First-principles data

1. monoclinic HfO2 (space group P21/c), N on O's site next to Sc on Hf's site, charge +1, spin 1/2, on the O site with 3 Hf at a mean 2.08 Å, about C1 symmetry, nucleus: Sc with 6 O at 2.05 to 2.26 Å and 1 N at 2.13 Å, part of the defect, 2.13 Å from the atom with the most spin: r2SCAN on HSE06 geometries net spin within the atom's Voronoi cell -0.005 electrons